Simulation summary

Within PBEsol, MoTaC2 (space group P-3m1) is found to have a product of resistivity and electron mean free path in the ab plane of 8.836 10⁻¹⁶ Ω m² and a product of resistivity and electron mean free path along the c direction of 9.141 10⁻¹⁶ Ω m². iron monoantimonide (FeSb) (space group Cmcm) (under biaxial strain of +0.5% in the (001) plane) was studied in PET-OMat-S (machine-learned potential), where its strain-induced change in total energy equals 0.406 meV/atom and its mean in-plane stress σ_∥ (positive = tensile) equals 0.730 GPa.